At the MACE-MPA-0 (machine-learned potential) level, Hf3ZrO8 [P1] ((001) in-plane biaxial strain of +1.5%) shows a strain energy of 7.112 meV/atom and an average in-plane normal stress (+ tensile, − compressive) of 6.617 GPa.
According to DFT (LDA), AlN ([0001] axis strained by +1.6%, remaining dimensions unchanged) has a conduction-band effective mass of 0.31 m_e.
According to optB88-vdW+U, NbV3O8 [Cmmm] has a magnetic moment per atom of 0.33 Bohr magnetons per atom.
At the DFT-HSE06 level, Mg2CdZn2O5 [R3m] shows a calculated minimum direct band gap of 2.089 eV.
At the RPBE level, NbTa5IrPt [Pmm2] (+2% biaxial strain in the (100) plane) shows a density of states N(E) averaged over approximately EF ± 0.2 eV of 0.744 states/eV per atom.
According to PET-OMAD-S (machine-learned potential), SnTaGe2 [P3m1] has a volume of 26.4 Å³/atom.
At the WC level, Li2HfCoP2 [P-4m2] shows a volume of 15.8 Å³/atom.
According to DFT-PBE, PdS2 [Pa-3] (on the lattice of PdSe2) has a mean nearest-neighbour distance of 2.261 Å and a mean bond length between the S site and its 4 nearest neighbours of 2.520 Å.
At the HSE06@PBE level, wurtzite AlSb [P6_3mc] ((0001) in-plane biaxial strain of +1.2%) shows a calculated minimum direct band gap of 1.328 eV. Experimentally, unstrained AlSb (phase not stated) has a smallest direct gap of 2.3 eV (0 K, at zone centre).
At the GW (G₀W₀@PBE) level, BaCdPF [P4/nmm] shows a calculated bandgap energy of 1.86 eV.
According to SCAN, Cu3Ni [Pm-3m] (remark: doubtful: it includes the strain energy of another functional's geometry) has a formation energy from the elements of 0.04 eV atom⁻¹.
According to DFT-PBEsol, WCu2Al [Fm-3m] has an average vF of 2.600 10⁵ m/s and a DOS spin polarization near EF of 7.69 %.
At the DFT-PBEsol level, β-quartz SiO2 ((0001) in-plane biaxial strain of +1.5%) shows a calculated bandgap energy of 5.51 eV. In experiments on unstrained SiO2 (quartz, P3121), the band gap is 9.0 eV (approximate).
According to DFT-PBE, Cu2ScAlO4 [P-3m1] has a calculated minimum direct band gap of 2.274 eV.
According to RPBE, CsCaI2Br [Pmmm] ((001) in-plane biaxial strain of +2%) has a strain energy of 3.117 meV/atom and an average in-plane normal stress (+ tensile, − compressive) of 0.515 GPa.
At the DFT-PBEsol level, FeCo3PtNi3 [Pmm2] (-2.4% uniaxial strain along [010]) shows a magnetic moment per atom of 1.25 Bohr magnetons per atom.